DFT results

α-cristobalite SiO2(101) with 4.9 single silanols per nm², band of the Si-O stretch of OH bonded to Hf and Si (mixed with the motion of the slab's own bonds; one mode per cell) at the reacting site after the step O-HfCl3* + NH3 → O-HfCl2(NH2)* + HCl (earlier: HfCl4 binds at O-H and loses Cl as HCl), 1.6 nm² cell
functional: r2SCAN+rVV10
remark: the product may have lower forms
mean length of the stretching bonds: 1.672 Å
Cartesian force constant between the bond's two atoms (along the bond): 19.2 eV/Å²
share of the named motion in the band: 69 %

(2×1) Si(001) with H termination everywhere else, band of the Si-H stretch of SiH bonded to Cl and two Si (one mode per cell) at the reacting site before the step Cl* + H* → HCl(g) (with one atom from each of two neighbouring top atoms that aren't dimerised (SiH-Cl and SiH-H); each site atom also has an outer H), 2.4 nm² surface cell
functional: rev-vdW-DF2
mean length of the stretching bonds: 1.503 Å